Computed values

formula	space group	method	result	lab value
ErAl2	Fd-3m	r2SCAN	mass per unit volume 6.25 g cm⁻³; energy above the lowest-energy combination of other phases -95 meV per atom; density of states at the Fermi level 0.63 per eV per atom	density 6.203 g/cm³ (X-ray density)
GaN: GaN with 1 C, 1 Mg and 1 H added, and 1 Ga and 1 N removed, in charge state −1, structure 608eb4	-	PBEsol	energy relative to the initial configuration -0.57 eV	-
orthorhombic BeCu2S4Si	No. 62	r²SCAN+rVV10	calculated band gap 1.88 eV	-
rhombohedral scandium chloride	No. 148	optB86b-vdW	enthalpy of formation -2.36 eV atom⁻¹	formation enthalpy -225.44 kcal/mol (298 K, solution calorimetry)